First-principles data

Q: What does an optimally tuned hybrid (PBE-based, with a spin-orbit correction) give for tetragonal Hg2Cd3SeS4 in I-4m2?
A: The theoretical difference between the minimum direct gap and the fundamental gap with the optimally tuned hybrid functional is 0.00 eV.

Q: What does an optimally tuned hybrid (PBE-based, with a spin-orbit correction) give for orthorhombic scandium selenide Sc2Se3 in Fddd?
A: The theoretical difference between the minimum direct gap and the fundamental gap with the optimally tuned hybrid functional is 0.03 eV.

Q: What does an optimally tuned hybrid (PBE-based, with a spin-orbit correction) give for hexagonal barium strontium beryllium oxide Ba3Sr3Be2O8 in P-6?
A: The theoretical difference between the minimum direct gap and the fundamental gap with the optimally tuned hybrid functional is 0.09 eV.

Task: estimate the an optimally tuned hybrid (PBE-based, with a spin-orbit correction) result for NiAs-type MgSe.
Answer: theoretical difference between the minimum direct gap and the fundamental gap with the optimally tuned hybrid functional 0.08 eV

Task: estimate the an optimally tuned hybrid (PBE-based, with a spin-orbit correction) result for monoclinic lithium copper aluminum sulfide LiCuAl2S4 in Pc.
Answer: theoretical difference between the minimum direct gap and the fundamental gap with the optimally tuned hybrid functional 0.00 eV

Q: What does an optimally tuned hybrid (PBE-based, with a spin-orbit correction) give for monoclinic Hf3SiS8 in C2/m?
A: The theoretical difference between the minimum direct gap and the fundamental gap with the optimally tuned hybrid functional is 0.00 eV.

Q: What does an optimally tuned hybrid (PBE-based, with a spin-orbit correction) give for monoclinic potassium zinc oxide K2Zn3O4 in C2/c?
A: The theoretical difference between the minimum direct gap and the fundamental gap with the optimally tuned hybrid functional is 0.00 eV.

Task: estimate the an optimally tuned hybrid (PBE-based, with a spin-orbit correction) result for Zn2TeS in I-42d.
Answer: theoretical difference between the minimum direct gap and the fundamental gap with the optimally tuned hybrid functional 0.00 eV

Q: What does an optimally tuned hybrid (PBE-based, with a spin-orbit correction) give for rhombohedral Ca2Mg2Zn4As2Te3Se2 in R3m?
A: The theoretical difference between the minimum direct gap and the fundamental gap with the optimally tuned hybrid functional is 0.00 eV.

Q: What does an optimally tuned hybrid (PBE-based, with a spin-orbit correction) give for tetragonal CdAl2SiSb4 in I-42m?
A: The theoretical difference between the minimum direct gap and the fundamental gap with the optimally tuned hybrid functional is 0.20 eV.